Calculated properties

Calculations on the F_N-In_Ga associate in GaN (gallium nitride) (charge +1, spin 1/2, about Cs symmetry, nucleus: Ga with 3 N at 1.90 to 1.91 Å and 1 F at 2.10 Å, 3.33 Å from the atom with the most spin, mean of 2 alike) with PBEsol on HSE06 geometries (remark: this charge is never the stable one) yield a quadrupole coupling eQVzz/h of ⁶⁹Ga of 74.1 MHz and a net spin on the atom (in its Voronoi cell) of 0.043 electrons.
Calculations on the V_O-V_O associate in β-gallium oxide (charge +1, spin 1/2, on the O site with 3 Ga at a mean 1.91 Å and the O site with 3 Ga at a mean 1.87 Å, about C1 symmetry, nucleus: Ga with 2 O at 1.90 to 1.92 Å and 1 Ga at 2.56 Å, with the most spin) with DD-PBE0 on HSE06 geometries (remark: this charge is never the stable one; the sign means little, as η is near 1) yield a quadrupole coupling eQVzz/h of ⁶⁹Ga of 42.8 MHz.